First-principles data

We ran HSE06 on TiIrO<sub>3</sub> (R3c) and found that its highest spin moment of any atom is 0.773 Bohr magnetons.
We ran HSE06 on RbIn<sub>2</sub>TiCl<sub>6</sub> (R3) (-1.5% isotropic strain within the (0001) plane) (remark: doubtful: the run may have ended in a false, metastable or unconverged electronic or spin state) and found that its highest spin moment of any atom is 0.946 Bohr magnetons.
Measurements on unstrained NiO (NaCl type, rhombohedrally distorted, R-3m) find an ordered moment of 1.8 μB (for Ni). When NiO (R-3m) (ε_[1-100] = +0.75%, uniaxial) is calculated with PBEsol, the highest spin moment of any atom is 1.290 Bohr magnetons, the strain energy E<sub>s</sub> is 0.237 meV per atom and the σ<sub>uniaxial</sub> (tensile > 0) is 1.281 GPa.
We ran HSE06 on V<sub>2</sub>Bi<sub>5</sub>O<sub>12</sub> (C2/m) (magnetic moments reversed on every other (110) plane) and found that its highest spin moment of any atom is 0.982 Bohr magnetons.